Calculated properties

formula & symmetry & method & result \\
\hline
Mo5B6 & Cmmm & r2SCAN & shear modulus G 204 GPa; elastic modulus 505 GPa \\
Ta5Se2 & I4/mmm & rev-vdW-DF2 & ρ_calc 13.42 g/cc; ΔE vs. competing phases 3 meV/atom; density of states at the Fermi level 0.64 per eV per atom \\
CsLu3Cu2Te6 & P-3m1 & HSE06 & calculated lowest direct bandgap 1.21 eV; calculated SOC-corrected band gap 0.11 eV \\
Fe2TeO6 & P42/mnm & r2SCAN+U & ρ_calc 5.72 g/cc; ΔE vs. competing phases -97 meV/atom \\